* tetragonal beryllium zinc phosphide Be5Zn7P8 in P-4m2, tetragonal: r2SCAN E_hull (compound itself excluded from the hull) 37 meV atom⁻¹
* tetragonal Ti5Ru6Bi2 intermetallic in I4/mmm, tetragonal: r2SCAN (remark: with spin-orbit coupling) E_hull (compound itself excluded from the hull) 59 meV atom⁻¹